DFT results

compound; symmetry; case; method; result
Ta5Cu4Ge4; I4/m; -; r2SCAN meta-GGA; "a-axis lattice constant 10.25 Å; unit-cell edge length c 3.666 Å; density 12.50 g cm⁻³; avg. NN distance rNN 2.473 Å; smallest interatomic separation 2.373 Å"
Hf3NbAl8; R3m; neutral Nb-on-Al antisite (site 2 of 4), 48-atom cell; r2SCAN meta-GGA; density of states within about 0.4 eV of the Fermi energy 0.388 states/eV per atom